| Formula | Symmetry | Case | Method | Remark | Result |
|---|---|---|---|---|---|
| RbK4AuAs2 | R-3m, no. 166 | - | LAK | doubtful | harmonic average of the effective mass of holes over crystal directions 0.983 m_e |
| Ta3Mo4 | I4mm, no. 107 | - | r2SCAN | - | cell volume per atom 16.6 Å3/atom |
| LaBiIn2O6 | Pmn2_1, no. 31 | +1% biaxial strain in the (010) plane, other dimensions held | r2SCAN | - | median photon energy hν for optical transitions 7.069 eV |
| Mn4NiAl5 | P4/mmm, no. 123 | +2% biaxial strain in the (100) plane | PBEsol+DMFT | - | computed E_gap 0.00 eV |
| ludlockite PbFe4As10O22 | - | +1% biaxial strain in the (001) plane | r2SCAN+rVV10 | not the ground state | lowest zone-centre optic mode frequency (negative when imaginary) 37.18 1/cm |
| LaFeCuAl5 | Imm2, no. 44 | +4.5% shear strain between [001] and [010] | mBEEF | - | density of states within about 0.2 eV of the Fermi energy 0.485 states/eV per atom |
| SrB2PbO6 | R-3 | +1.5% biaxial strain in the (0001) plane | HSE06 | - | cell volume per atom 12.8 Å3/atom |
| UMn2Ge2 | I4/mmm, no. 139 | - | HSE06 | doubtful: it includes the strain energy of another functional's geometry | E_f -0.17 eV/atom |
| Ru3Cu4 | R3m, no. 160 | - | PBEsol | - | density of states within about 0.2 eV of the Fermi energy 0.910 states/eV per atom |
| NbAs | I4_1md, no. 109 | +2.25% shear strain between [001] and [110] | r2SCAN-L | - | strain energy per atom 2.150 meV/atom; shear stress 1.725 GPa |
| Bi2Si3O9 | P6_3/m, no. 176 | +2.4% uniaxial strain along [1-100], other dimensions held | HSE06 | - | computed E_gap 5.10 eV |
| K4Au2PBi | Amm2, no. 38 | -1% uniaxial strain along [100] | LAK | - | computed Eg (direct) 1.333 eV |
| La2Pd2Al | Fdd2, no. 43 | - | PBEsol | - | E_f -0.77 eV/atom |
| InGa2BP4 | R3m | on the lattice of InGa2BAs4 | HSE06 | - | computed E_gap 0.69 eV |
| Se2S | P2_1, no. 4 | at 4 GPa | r2SCAN+D3(BJ) | - | harmonic average of the effective mass of holes over crystal directions 0.708 m_e |
| Cs2RbFeF6 | I4/m, no. 87 | spins alternating (110) planes | PBEsol | - | lattice constant a 6.499 Å; lattice parameter c 9.153 Å; D_calc 4.477 g cm⁻³; mean NN distance 2.247 Å |
| MgAuAg | I4mm, no. 107 | - | PBEsol+U | - | density of states within about 0.2 eV of the Fermi energy 0.297 states/eV per atom; average vF 11.66 10⁵ m/s |
| Pb3Mg3SSe5 | P3m1 | - | TPSS | - | effective mass of electrons 0.33 m_e |
| C4H6I2N2Zn | Cmcm, no. 63 | at 2 GPa | HSE06+D3(BJ) | - | computed E_gap 4.85 eV |
| V3Pt5 | P2/m | on the lattice of Mn3Pt5 | HSE06 | - | computed E_gap 0.00 eV |
| MgTaRuIr | F-43m, no. 216 | - | HSE06 | - | computed Eg (direct) 0.442 eV |
| TiMnPdCd | Pmmm, no. 47 | +1.5% biaxial strain in the (010) plane | PBEsol | doubtful | cell volume per atom 15.3 Å3/atom |
| Sn7Ge4Pb | P3m1, no. 156 | - | r2SCAN | - | D_calc 5.837 g cm⁻³; mean NN distance 2.690 Å; lattice constant a 4.466 Å; lattice parameter c 21.89 Å; mean Pb-site bond distance (CN = 4) 2.786 Å |
| Ni3Cu2Ga | Cmmm, no. 65 | +3% uniaxial strain along [001] | LDA | - | density of states within about 0.2 eV of the Fermi energy 0.603 states/eV per atom |